With HSE06, we obtain for Cd₅OS₄ in I-4m2, #119 a net moment of 0.00 μB per atom.
Calculations on Co₇Pt in Fm-3m, #225 with r²SCAN yield a volume of 11.6 Å³ per atom.
With r2SCAN+rVV10, we obtain for Al₄CuGe₄P₇ in F-43m, #216 a net moment of 0.00 μB per atom.
With HSE06 with spin-orbit coupling where it matters, at 300 K, we obtain for chalcopyrite AgAlTe₂ a density-of-states mass of the holes in HSE06 of 0.47 mₑ.